DFT results

[DFT-PBEsol] VWN2 (Pmm2): unit-cell edge length a = 2.745 Å, lattice constant b = 2.801 Å, unit cell dimension c = 4.826 Å, calculated density = 11.76 g cm⁻³, mean NN distance = 2.106 Å
[DFT-PBE] InTaSe4 (Cmmm): ΔEf = -0.45 eV/atom